Calculated properties

1. the gas-phase ligand exchange SiCl(CH3)3 + AlCl3 → SiCl2(CH3)2 + Al(CH3)Cl2: transition-state theory with Eckart tunneling on PW6B95-D3(BJ)//ωB97X-D3(BJ) (remark: not checked against measurements) log10 of the bimolecular rate constant in cm³/(molecule·s) at 100 °C (high-pressure limit) -31.9, log10 of the bimolecular rate constant in cm³/(molecule·s) at 200 °C (high-pressure limit) -28.3, log10 of the bimolecular rate constant in cm³/(molecule·s) at 300 °C (high-pressure limit) -26.0, log10 of the bimolecular rate constant in cm³/(molecule·s) at 400 °C (high-pressure limit) -24.4
2. tetragonal Hf2Pd (I4/mmm), r2SCAN lattice parameters and atomic positions: LAK + Boltzmann transport with a constant mean free path (remark: the same calculation in r2SCAN missed its lab check) ordinary RH at 295 K (H ∥ a, low-field limit, negative if electron-like) 2.61 ×10⁻¹⁰ m³/C, RH (ordinary, B → 0, B ∥ c, T = 295 K, negative if electron-like) -1.01 ×10⁻¹⁰ m³/C, direction-averaged ordinary low-field Hall coefficient RH at 295 K (negative for electrons) 1.40 ×10⁻¹⁰ m³/C